{"formula": "cyclo-CCHCHCHCH adsorption structure on Ru(101̄5)", "xc": "optB88-vdW//rev-vdW-DF2", "remark": "the same calculation in rev-vdW-DF2 missed its lab check", "formation energy w.r.t. CH₄(g) + H₂(g) [eV]": 3.82}